{"formula": "Zr2FePd3", "sg": "R-3m", "xc": "WC", "density of states within about 0.2 eV of the Fermi energy [states/eV per atom]": 1.103, "spin polarization P close to the Fermi level [%]": -35.77, "largest on-site spin moment [μ_B]": 2.464}